Calculated properties

When tetragonal Rh2Ti2AsP [P-4m2, tetragonal] is calculated with TPSS, the ΔH_mix relative to TiRhAs (F-43m) and TiRhP (F-43m) is 4.943 meV per atom.